Simulation summary

Q: What does PBEsol give for a strontium dopant on a potassium site (10-fold site) in PdK5O2Br in P4/mmm (1 in every 20 substituted)?
A: The substitution energy E_sub is -0.6 eV.

Task: estimate the HSE06 result for rhenium on a lattice site in diamond cubic Sn (1 in every 32 substituted).
Answer: substitution energy E_sub 4.1 eV

Task: estimate the r2SCAN+SOC result for AuAg2 in Fddd.
Answer: DOS within ~0.4 eV of EF 0.279 states/eV per atom

Task: estimate the SG4 result for Mg4CsPAs2 in P4/mmm.
Answer: computed width of the largest electronic gap close to EF 1.077 eV and computed HOMO-LUMO energy gap ΔEHL 1.077 eV

Q: What does HSE06 give for a neutral Al vacancy (next to 9 Al, 1 Co and 4 Ru) in RuCo3CuAl3 in P4mm (32-atom cell, from the pure elements) (remark: doubtful: it includes the strain energy of another functional's geometry)?
A: The ΔEf is 2.9 eV.

Q: What does optB88-vdW give for a magnesium dopant on a sodium site in Au3LiNa2 in P63/mmc (1 in every 12 substituted)?
A: The DOS within ~0.4 eV of EF is 0.260 states/eV per atom.

Q: What does r2SCAN give for Ti2ScNaO6 in R3?
A: The computed VBM–CBM gap is 3.6 eV.

Q: What does HSE12s give for a neutral interstitial boron atom in Tl3Ca in Pm-3m (calculated in a cell of 32 atoms)?
A: The DOS within ~0.4 eV of EF is 0.477 states/eV per atom.

Task: estimate the HSEsol result for the (100) face of CdMg2Se2Te in Cmc21 (6.5 Å thick layer).
Answer: E_vac − E_CBM 3.2 eV

Q: What does HSE06 give for a 2D sheet of SnMn2S6 in C2/m (2-layer)?
A: The max. atomic spin moment ms is 3.461 Bohr magnetons.

Q: What does MS1 give for Cd4SeSTe2 in Pm (remark: doubtful: it includes the strain energy of another functional's geometry)?
A: The mixing enthalpy with respect to R3m Cd2SeTe and R3m Cd2STe is 0.194 meV/atom.

Q: What does HSE06 give for the (110) face of Al2ZnSc3 in P4/mmm (9.3 Å thick layer)?
A: The E_vac − EF is 3.8 eV.

Task: estimate the r2SCAN+SOC result for the (100) face of Ti2Se in C2/m (13.7 Å thick layer) (remark: doubtful: it includes the strain energy of another functional's geometry).
Answer: E_surf 1.0 J m-2

Q: What does HSE06 give for Cl substituting for O (site 2 of 6) in SrLa3Ti4O12 in Pmm2 (1 in 24)?
A: The DOS within ~0.4 eV of EF is 0.296 states/eV per atom.

Task: estimate the r2SCAN result for the (010) surface of Cu2CdIn2Se5 in Cm (4.1 Å film).
Answer: mean NN distance 2.416 angstrom, height difference between the highest and lowest nuclei in the film 3.233 angstrom and smallest interatomic separation 2.353 angstrom

Task: estimate the BLYP result for an arsenic dopant on a cobalt site in HfCo2Si2 in I4/mmm (1 in every 10 substituted).
Answer: DOS within ~0.4 eV of EF 0.578 states/eV per atom

Task: estimate the LAK result for the (11-20) face of HfZnN2 in R-3m (9.9 Å thick layer).
Answer: computed VBM–CBM gap 2.0 eV

Q: What does PBEsol give for BiIn10Au4 in P-1?
A: The DOS within ~0.4 eV of EF is 0.370 states/eV per atom.

Task: estimate the N12 result for a lead dopant on a bismuth site in BiZnTi6 in P-6m2 (1 in every 6 substituted) (remark: doubtful: it includes the strain energy of another functional's geometry).
Answer: substitution energy E_sub 0.4 eV

Task: estimate the LDA result for InZr3N2 in P63/mmc.
Answer: DOS within ~0.4 eV of EF 0.500 states/eV per atom

Q: What does r2SCAN give for a sulfur dopant on a chlorine site (2-fold site) in PuK2Cl6 in C2/m (1 in every 24 substituted)?
A: The total spin moment per cell is 15 Bohr magnetons and the max. atomic spin moment ms is 4.332 Bohr magnetons.

Q: What does r2SCAN give for an iron dopant on a nickel site in Ni2CoTi in P4/mmm (1 in every 16 substituted)?
A: The DOS within ~0.4 eV of EF is 0.437 states/eV per atom, the spin polarization near the Fermi level is -79.19 %, the total spin moment per cell is 8.661 Bohr magnetons and the max. atomic spin moment ms is 2.435 Bohr magnetons.

Q: What does PET-OMat-S (machine-learned potential) give for the (10-10) face of LaLi3As2 in P-3m1 (7.5 Å thick layer)?
A: The E_surf is 1.0 J m-2.

Task: estimate the GAM result for the (10-10) face of PtTi6Ge2 in P-62m (12.4 Å thick layer).
Answer: computed VBM–CBM gap 0.0 eV

Task: estimate the r2SCAN0 result for Al4PAsSb2 in Amm2.
Answer: computed width of the largest electronic gap close to EF 2.056 eV and computed HOMO-LUMO energy gap ΔEHL 2.056 eV

Task: estimate the r2SCAN result for a silicon dopant on an aluminum site (site 2 of 5) in Al5Ga3P5As3 in Cm (10% Si substitution) (remark: doubtful).
Answer: total spin moment per cell 0.294 Bohr magnetons and max. atomic spin moment ms 0.038 Bohr magnetons

Task: estimate the rVV10 result for a 2D sheet of MoTaSe4 in Pm (1 layer thick).
Answer: formation energy per atom -0.6 eV per atom

Task: estimate the PBEsol result for Zr3IrGa5 in P-62m.
Answer: C33 228.6 GPa, C44 108.2 GPa, ν (Hill average) 0.271, speed of sound (longitudinal, polycrystalline) 5.228 km/s, aggregate shear-wave velocity VS 2.929 km/s and Debye temperature from elastic constants 377.6 K

Q: What does rVV10 give for SnNbHf2S8 in P2/m (remark: without LO-TO splitting)?
A: The maximum zone-center phonon frequency (no LO-TO splitting) is 326 cm⁻¹.

Q: What does r2SCAN give for the (001) surface of Pt3Sn4 in C2/m (5.4 Å film)?
A: The E_surf is 0.8 J m-2.

Q: What does PET-MAD-S 1.6 (machine-learned potential) give for Au substituting for Mg in MgTi4InC2 in P-6m2 (1 in 4)?
A: The substitution energy E_sub is -1.1 eV.

Q: What does HSE06 give for the (110) face of PtTi in P4/mmm (13.8 Å thick layer)?
A: The computed VBM–CBM gap is 0.0 eV.